Simulation summary

crystal, space group, system, method, result
corundum-type In2S3, -, +0.5% uniaxial strain along [11-20], r2SCAN, mean electron effective mass 0.10 m_e
In2Se5, Cc, "-3% uniaxial strain along [100], other dimensions held", rev-vdW-DF2, mean electron effective mass 0.23 m_e
Pb2Y, #141, -, LDA (VWN), density of states within about 0.2 eV of the Fermi level 0.729 states/eV per atom
W2Mo, Cmcm, -, PET-MAD-S 1.6 (machine-learned potential), volume 15.9 Å³/atom